DFT results

According to r²SCAN, tetragonal Ta2Zn2Ca3SiO12 (I4_1/acd, No. 142) has a shear modulus of 72 GPa and a Young's modulus of 182 GPa.
According to r²SCAN, monoclinic bismuth tantalate (P2/c, No. 13) has a shear modulus of 58 GPa and a Young's modulus of 151 GPa.